Ti2TaCo3 (P4/mmm) | DFT-r2SCAN | site-resolved magnetic moment (Ti) -0.23 μ_B | site-resolved magnetic moment (Ta) 0.17 μ_B
K3Pt2S4 (Cmcm) | r2SCAN+rVV10 | site-resolved magnetic moment (S) 0.09 μ_B
NbFeRhPt (Pmmm) | DFT-r2SCAN | site-resolved magnetic moment (Nb) -0.60 μ_B | site-resolved magnetic moment (Fe) 2.74 μ_B | site-resolved magnetic moment (Rh) 0.10 μ_B | site-resolved magnetic moment (Pt) 0.05 μ_B
MgFeIr2 (Fm-3m) | DFT-r2SCAN | site-resolved magnetic moment (Fe) 3.42 μ_B | site-resolved magnetic moment (Ir) 0.47 μ_B
Na3Sc3VO8 (R-3m) | r2SCAN+U | site-resolved magnetic moment (V) 0.82 μ_B
TlSn2VCl8 (P-1) | r2SCAN+U+rVV10 | site-resolved magnetic moment (V) 1.74 μ_B
La4CoAl (F-43m) | DFT-r2SCAN | site-resolved magnetic moment (Co) 0.41 μ_B
CuCrAsO6 (P42nm) | r2SCAN+U | site-resolved magnetic moment (Cu) 1.01 μ_B | site-resolved magnetic moment (Cr) -1.70 μ_B
Li2MnAsO6 (C2) | r2SCAN+U | site-resolved magnetic moment (Mn) 2.45 μ_B
Co2MnGa (P4/mmm) | DFT-r2SCAN | site-resolved magnetic moment (Co) 0.84 μ_B | site-resolved magnetic moment (Mn) 3.07 μ_B | site-resolved magnetic moment (Ga) -0.08 μ_B; vs measured: Co2MnGa (L2_1, Fm-3m): ordered moment 0.5 μB (for Co); Co2MnGa (L21, Fm-3m): ordered moment 3 μB (for Mn)
BaCa2LaCo (P4/mmm) | DFT-r2SCAN | site-resolved magnetic moment (Ba) 0.10 μ_B
Y4CoRu (C2/c) | DFT-r2SCAN | site-resolved magnetic moment (Co) -1.06 μ_B | site-resolved magnetic moment (Ru) 0.07 μ_B